First-principles data

Calculations on Ba2TiO4 (Pnma) with HSE06 yield a theoretical band gap E_g of 3.52 eV.
Calculations on CaPdAl6 (P4/mmm, No. 123) with r2SCAN yield a theoretical band gap E_g of 0.00 eV.
Calculations on Y3ZrO6 (R-3) with HSE06 yield a theoretical band gap E_g of 0.45 eV.
With HSE06, we obtain for chalcopyrite BeGeAs2 a theoretical band gap E_g of 1.30 eV.